Relaxed structures from a DFT study of the reaction Ti(CH3)Cl3* + H* → TiCl3* + CH4* on Si-terminated C54-TiSi2(111) precovered with 17.6 H per nm²

They can include metastable forms and reference structures, such as a clean host or a free molecule. Learned potentials proposed many of the starting structures, and made any amorphous part.

A slab (H24Si48Ti24), relaxed in rev-vdW-DF2 with the first 30 atoms held:
96
Lattice="11.8869 0 0 -3.2621 11.4608 0 0 0 27.5" pbc="T T F"
Si 0.07 2.651 6
Si 6.014 2.651 6
Si 2.945 6.471 6
Si 8.889 6.471 6
Si -0.123 10.292 6
Si 5.82 10.292 6
Si 3.042 1.896 6.934
Si 8.986 1.896 6.934
Si -0.026 5.716 6.934
Si 5.917 5.716 6.934
Si 2.849 9.536 6.934
Si 8.792 9.536 6.934
Ti 5.072 0.384 7.256
Ti 11.016 0.384 7.256
Ti 2.004 4.204 7.256
Ti 7.947 4.204 7.256
Ti -1.065 8.024 7.256
Ti 4.879 8.024 7.256
Ti -0.968 3.448 8.19
Ti 4.975 3.448 8.19
Ti 1.907 7.269 8.19
Ti 7.85 7.269 8.19
Ti -1.162 11.089 8.19
Ti 4.782 11.089 8.19
Si 1.062 1.936 8.512
Si 7.005 1.936 8.512
Si 3.937 5.757 8.512
Si 9.88 5.757 8.512
Si 0.868 9.577 8.512
Si 6.812 9.577 8.512
Si 3.973 1.196 9.432
Si 9.95 1.228 9.406
Si 0.963 5.047 9.415
Si 6.847 5.016 9.399
Si -2.13 8.851 9.396
Si 3.788 8.858 9.419
Si 2.905 3.481 9.693
Si 8.841 3.469 9.711
Si -0.168 7.291 9.723
Si 5.763 7.3 9.707
Si 2.702 11.114 9.707
Si 8.64 11.106 9.668
Si -0.02 2.684 10.547
Si 8.832 6.473 10.622
Si 5.777 10.328 10.634
Si 5.955 2.705 10.678
Si 2.927 6.58 10.681
Si -0.213 10.266 10.732
Ti 7.979 1.163 11.02
Ti -1.04 4.985 11
Ti 4.861 4.958 11.026
Ti 7.76 8.758 10.958
Ti 1.976 1.136 11.051
Ti 1.832 8.854 11.099
Ti 1.77 4.194 11.904
Ti 10.902 0.326 11.974
Ti 4.959 0.443 11.953
Si 3.808 2.74 11.989
Ti 7.909 4.162 12.015
Si 6.743 6.449 11.95
Si 0.835 6.583 12.043
Ti -1.288 7.955 11.968
Ti 4.866 8.059 12.01
Si 3.754 10.393 11.961
Si 9.938 2.742 12.131
Si -2.254 10.287 12.074
H 3.122 0.191 12.194
H 8.748 8.285 12.383
H 9.183 1.036 12.47
H 0.104 4.888 12.525
H 1.945 8.385 12.879
Si 0.268 2.298 13.028
H 4.927 5.075 12.952
Si 3.449 5.704 13.023
Si 6.989 1.89 13.225
Si 9.887 5.62 13.231
H 5.978 7.083 13.233
Si 6.942 9.468 13.211
H 8.988 3.246 13.344
H 0.036 7.23 13.266
H -1.577 9.485 13.272
H 5.41 1.644 13.402
H 6.758 3.47 13.439
H 8.284 5.403 13.439
H 5.331 9.262 13.442
H 9.745 7.175 13.529
H 6.745 11.012 13.498
H -0.054 0.773 13.579
H 3.852 7.133 13.571
Si 1.598 9.812 13.621
H 1.195 11.38 13.661
H 0.365 9.364 14.354
H 7.458 9.025 14.547
H 7.476 1.496 14.589
H 10.406 5.182 14.569
H 2.704 9.764 14.633
